Within rev-vdW-DF2//r2SCAN+rVV10, the reaction Bi (second layer) + Ge (top layer) → Bi (top layer) + Ge (second layer) (direct exchange between the top two layers; the two bonded atoms swap places directly, with no adatom or vacancy to help) on clean Si(001)-2×1, with its top layer of Ge (2.36 nm² cell) (remark: not checked against measurements) is found to have an activation barrier of 0.52 eV and a reverse barrier of 1.50 eV.
The ligand transfer O* + SF4 → O-SF3* + F*, which hands F to a top W atom (originally bonded to 5 O) on clean (001) facet of m-WO₃ (1.08 nm² cell) was studied in RPBE//r2SCAN+rVV10 (remark: not checked against measurements; a higher saddle may lie on the way; a lower path may exist), where its activation barrier (from the adsorbed state) equals 1.36 eV, its transition-state energy (relative to the separated reactants) equals 1.52 eV, its reverse barrier equals 0.73 eV and its overall barrier (largest rise from any state to a later one) equals 1.52 eV.
The reaction CH3* + H* → CH2* + H2(g) (elimination from an adsorbed fragment; the group's H leaves with the other site's H, and its C atom bonds to that site) at two neighbouring top atoms (Si-CH3 and Si-H) on otherwise H-covered 4H-SiC(0001) (0.98 nm² cell) was studied in HSE06-D3(BJ)//r2SCAN+rVV10 (remark: not checked against measurements), where its activation barrier equals 3.87 eV and its reverse barrier (from the adsorbed products) equals 1.17 eV.
The reaction Cl* + H* → HCl(g) (recombinative desorption) at the two atoms of one dimer (Ge-Cl and Ge-H) on otherwise hydrogen-covered silicon (001)-(2×1) surface (2.36 nm² cell) was studied in RPBE//r2SCAN+rVV10 (remark: r2SCAN+rVV10 missed its lab check on barriers; no saddle was found), where its activation barrier equals 1.57 eV.
The reaction C5HF6O2* + H2 → Hhfac + H* at a full inhibitor layer of hexafluoroacetylacetone (enol) (bound by Hhfac → C5HO2F6* + ½ H2; 2.0 per nm²) on clean tungsten (110) surface (1.48 nm² cell) was studied in RPBE//r2SCAN+rVV10 (remark: r2SCAN+rVV10 missed its lab check on layers' densities and losses; the adsorbed molecule has a nearly broken bond), where its activation barrier (from the adsorbed state) equals 1.24 eV.
The ligand transfer F* + Al(CH3)3 → CH3* + AlF(CH3)2, which hands CH3 to a top In atom (originally bonded to 3 O and 3 F) on bixbyite-structure In₂O₃(111) fluorinated to 3.4 F per nm² (1.78 nm² cell) was studied in RPBE//r2SCAN+rVV10 (remark: r2SCAN+rVV10 missed its lab check on barriers; a higher saddle may lie on the way), where its activation barrier (from the adsorbed state) equals 0.82 eV, its transition-state energy (relative to the separated reactants) equals 0.57 eV, its reverse barrier (from the adsorbed products) equals 1.77 eV and its overall barrier (largest rise from any state to a later one, desorption included) equals 1.17 eV.
The reaction O-H* + ZrCl4 → O-ZrCl3* + HCl (first ligand exchange) on hydroxylated β-Ga₂O₃ substrate, (010) face, OH site density 5.8 nm^-2 (terminal) and 5.8 nm^-2 (bridging) (1.37 nm² cell) was studied in rev-vdW-DF2//r2SCAN+rVV10 (remark: r2SCAN+rVV10 missed its lab check on barriers; other bonds change too), where its activation barrier (from the adsorbed state) equals 0.84 eV, its transition-state energy (relative to the separated reactants) equals -1.24 eV, its reverse barrier (from the adsorbed products) equals 0.36 eV and its overall barrier (largest rise from any state to a later one, desorption included) equals 0.88 eV.
Within RPBE//r2SCAN+rVV10, the etch step CHF3(g) → CHF2 (on 1 Ge) + F (on 1 Ge) (CHF3 breaking its C-F bond) on bare Ge(100), with buckled dimers (p(2×2)) (1.28 nm² cell) (remark: not checked against measurements) is found to have an activation barrier (from the adsorbed state) of 1.21 eV, a transition-state energy (relative to the separated reactants) of 1.39 eV, a reverse barrier of 2.13 eV and an overall barrier (largest rise from any state to a later one) of 1.39 eV.
Within optB88-vdW//r2SCAN+rVV10, the reaction PhPO3H2 → C6H6O3P* + H* (by C-H scission; PhPO3H2 = phenylphosphonic acid) on clean copper (111) surface (0.88 nm² cell) (remark: r2SCAN+rVV10 missed its lab check on barriers) is found to have an activation barrier (from the adsorbed state) of 1.98 eV and a transition-state energy (relative to the separated reactants) of 0.75 eV.
Within HSE06-D3(BJ)//r2SCAN+rVV10, the reaction F* + MoCl5 → Cl* + MoFCl4 on a-Si₃N₄ with 4.3 F/nm² and 4.3 NH/nm² (1.16 nm² cell) (remark: r2SCAN+rVV10 missed its lab check on barriers; a lower path may exist; its edge-sharing tetrahedra may be unusually reactive; one patch of a glass that a learned potential made; the slab has a lower form) is found to have an activation barrier (from the adsorbed state) of 1.58 eV and a transition-state energy (relative to the separated reactants) of 0.42 eV.
The etch step (*Si)2(*SiH)SiH + HCl(g) → (*Si)2SiHCl + *SiH2 (HCl breaking the Si-Si dimer bond; biaxially strained by +2%) on dimerized Si(100)-(2×1) with one terminal Si-H bond per dimer atom (1.23 nm² cell) was studied in HSE06-D3(BJ)//r2SCAN+rVV10 (remark: r2SCAN+rVV10 missed its lab check on barriers), where its activation barrier (from the adsorbed state) equals 1.43 eV, its transition-state energy (relative to the separated reactants) equals 1.27 eV, its reverse barrier equals 2.24 eV and its overall barrier (largest rise from any state to a later one) equals 1.43 eV.
The reaction 2 As (top layer) → As2(g) + a dimer vacancy (desorption of a group V dimer) at the two atoms of one dimer (bare As and bare As) on clean Si(001)-2×1, strained by +3.0% in its plane, with its top layer of As (2.51 nm² cell) was studied in HSE06-D3(BJ)//r2SCAN+rVV10 (remark: not checked against measurements; for the first to leave a perfect terrace; no saddle was found), where its activation barrier equals 6.55 eV.